First-principles data

N₂H₄* → NH₂NH* + H* on ethylbenzene-precovered Ru(0001) (1.3 molecules/nm²), 1.59 nm² cell, PhEt: ethylbenzene by harmonic transition-state theory on RPBE//rev-vdW-DF2 → log10 of the forward rate constant in s⁻¹ (200 °C) 4.2, log10 of the forward rate constant in s⁻¹ (300 °C) 5.8, log10 of the forward rate constant in s⁻¹ (400 °C) 6.9, log10 of the backward rate constant in s⁻¹ (300 °C, per site at unit coverages) -0.6
reaction Al(N(CH3)2)(CH3)* → Al(N(CH3)2)* + CH3* on Mo(321) by harmonic transition-state theory on rev-vdW-DF2 (remark: this method missed its lab check on barriers) → log10 of the forward rate constant in s⁻¹ (200 °C) 11.0, log10 of the forward rate constant in s⁻¹ (300 °C) 11.2, log10 of the forward rate constant in s⁻¹ (400 °C) 11.3, log10 of the backward rate constant in s⁻¹ (300 °C, per site at unit coverages) 5.6